Ti8CN2 (C2/m); r²SCAN; ρ(300 K) for 8 nm × 8 nm wire (r2SCAN, SOC-corrected where applicable) 110.8 micro-ohm cm; τ_Drude (300 K, r2SCAN, SOC-corrected where applicable) 18.7 fs; r2SCAN Ziman electron-phonon resistivity at 77 K, SOC-corrected where applicable 9.26 micro-ohm cm; ωp (r2SCAN + SOC correction, if any) 1.72 eV; (1/ρ)(dρ/dT) of the phonon-limited resistivity at 300 K in r2SCAN with any SOC correction 0.408 % per K; ρ_max/ρ_min over directions (r2SCAN, SOC-corrected where applicable) 1.49
Zr4C3O (Cmmm); r²SCAN; ρ(300 K) for 8 nm × 8 nm wire (r2SCAN, SOC-corrected where applicable) 24.8 micro-ohm cm; τ_Drude (300 K, r2SCAN, SOC-corrected where applicable) 11.6 fs; r2SCAN Ziman electron-phonon resistivity at 77 K, SOC-corrected where applicable 1.15 micro-ohm cm; ωp (r2SCAN + SOC correction, if any) 4.91 eV; (1/ρ)(dρ/dT) of the phonon-limited resistivity at 300 K in r2SCAN with any SOC correction 0.473 % per K; ρ_max/ρ_min over directions (r2SCAN, SOC-corrected where applicable) 1.31
TiNb5C4 (C2/m); r²SCAN; ρ(300 K) for 8 nm × 8 nm wire (r2SCAN, SOC-corrected where applicable) 42.9 micro-ohm cm; τ_Drude (300 K, r2SCAN, SOC-corrected where applicable) 12.9 fs; r2SCAN Ziman electron-phonon resistivity at 77 K, SOC-corrected where applicable 4.36 micro-ohm cm; ωp (r2SCAN + SOC correction, if any) 3.08 eV; (1/ρ)(dρ/dT) of the phonon-limited resistivity at 300 K in r2SCAN with any SOC correction 0.427 % per K; resistivity anisotropy ρ_max/ρ_min 2.71
ScTi2N3 (C2/m), spin-orbit: if heavy; r²SCAN; ρ(300 K) for 8 nm × 8 nm wire (r2SCAN, SOC-corrected where applicable) 34.3 micro-ohm cm
ZrNbTc (P4/nmm), spin-orbit: if heavy; r²SCAN; ρ(300 K) for 8 nm × 8 nm wire (r2SCAN, SOC-corrected where applicable) 31.0 micro-ohm cm